{"compound": "one H2O molecule on suspended graphene with a pore of one removed hexagon (six atoms)", "system": "chemisorbed in dissociated form", "method": "r2SCAN+rVV10", "remark": "one such state, which may not be the lowest", "maximal single-atom displacement in the host sheet [angstrom]": 0.27, "net spin moment [μB]": 0.00, "largest antiparallel atomic moment, magnitude in the PAW sphere [μB]": 0.56, "largest absolute atomic moment inside the PAW augmentation sphere [μB]": 0.56}
{"compound": "single Cl atom on free-standing monolayer h-BN with a four-atom hole (one N and its three neighbours) whose 6 edge atoms are each terminated by one H", "system": "atom at the site where it lands", "method": "r2SCAN+rVV10", "maximal single-atom displacement in the host sheet [angstrom]": 0.30, "net spin moment [μB]": 1}